First-principles data

1. isolated slab with 3 metal-atom layers built from bulk ferroelectric Pca21 HfO2 in the (101) orientation, polar axis: c, adsorbates: none, face labels: as-cut polarization: r2SCAN+rVV10 (remark: this method missed its lab check; the film left that phase as it relaxed, and what it became depends on the search) bulk-referenced out-of-plane strain between cation planes 1 and 2 (labeled from the face with positive bound polarization charge) -9.0 %, bulk-referenced out-of-plane strain between cation planes 2 and 3 (labeled from the face with positive bound polarization charge) -9.0 %